First-principles data

1. LiNbRhTl (space group F-43m): EV93 optical anisotropy Δn (n_e − n_o) 0.000